Computed values

At the r²SCAN level, CuPS (space group Pnma, orthorhombic) shows an E$_{f}$ of -0.30 eV atom⁻¹.

At the r²SCAN level, Be3Ti4N6 (space group R3m) shows an E$_{f}$ of -1.61 eV atom⁻¹.

At the r2SCANh level, LaHoTi2O5S2 (space group I4mm, No. 107) shows an E$_{f}$ of -3.23 eV atom⁻¹.

At the r²SCAN level, AgSc$_{2}$Te$_{4}$Tl (space group Cmcm, orthorhombic) shows an E$_{f}$ of -0.95 eV atom⁻¹.

At the r2SCAN+rVV10 level, BrCl$_{2}$Ge (space group Pnma, orthorhombic) (spin polarization neglected) shows an E$_{f}$ of -0.68 eV atom⁻¹.

At the r²SCAN level, Cu$_{5}$Si (pentacopper silicide) (space group P$\bar{6}$2m, hexagonal) shows an E$_{f}$ of -0.05 eV atom⁻¹.

At the r2SCAN+rVV10 level, MgRh$_{2}$Th (space group Fm$\bar{3}$m, cubic) shows an E$_{f}$ of -0.68 eV atom⁻¹.

At the r2SCAN+U level, CsNiO$_{2}$ (space group P6/mmm, hexagonal) shows an E$_{f}$ of -1.13 eV atom⁻¹.

According to HSE06, Pb2Te7O16 (space group P3) has an E$_{f}$ of -0.91 eV atom⁻¹.

At the rev-vdW-DF2 level, LiGe (space group Cmcm) shows an E$_{f}$ of -0.27 eV atom⁻¹.

At the r²SCAN level, Al$_{2}$O$_{12}$Si$_{3}$Sr$_{3}$ (space group Ia$\bar{3}$d, cubic) shows an E$_{f}$ of -3.21 eV atom⁻¹.

At the r2SCAN+rVV10 level, Sc$_{3}$SeTe$_{2}$ (space group I4/mmm, tetragonal) shows an E$_{f}$ of -1.46 eV atom⁻¹.

According to r²SCAN, FeCo6Ga5 (space group Cmmm) has an E$_{f}$ of -0.19 eV atom⁻¹.

At the GGA-PBEsol level, Al$_{3}$FeN$_{4}$ (space group P6$_{3}$mc, hexagonal) shows an E$_{f}$ of -0.97 eV atom⁻¹.

According to r2SCAN+rVV10, Hg$_{4}$Se$_{6}$Si (space group C222, orthorhombic) has an E$_{f}$ of -0.30 eV atom⁻¹.

At the r2SCAN+rVV10 level, RuTeSe (space group P213) shows an E$_{f}$ of -0.47 eV atom⁻¹.

At the r²SCAN level, Cl$_{8}$HfZr (space group C2, monoclinic) shows an E$_{f}$ of -2.06 eV atom⁻¹.

According to HSE06+D3, Cd$_{2}$GaKTe$_{4}$ (space group I$\bar{4}$2m, tetragonal) has an E$_{f}$ of -0.55 eV atom⁻¹.

At the r²SCAN level, BaN$_{4}$ (space group P4$_{2}$/mnm, tetragonal) shows an E$_{f}$ of -0.34 eV atom⁻¹.

According to r²SCAN, CdZnSiTe4 (space group I-4) has an E$_{f}$ of -0.36 eV atom⁻¹.

At the r²SCAN level, AuO$_{2}$ (gold dioxide) (space group P4$_{2}$/mnm, tetragonal) shows an E$_{f}$ of 0.11 eV atom⁻¹.

According to r2SCAN+rVV10, In$_{2}$O$_{5}$Te (space group P$\bar{1}$, triclinic) has an E$_{f}$ of -1.55 eV atom⁻¹.

At the r2SCAN+rVV10 level, HfP$_{2}$Sr (space group R$\bar{3}$m, rhombohedral) shows an E$_{f}$ of -1.41 eV atom⁻¹.

According to HSE06, AgNa$_{2}$O$_{4}$P (space group Pmn2$_{1}$, orthorhombic) has an E$_{f}$ of -1.90 eV atom⁻¹.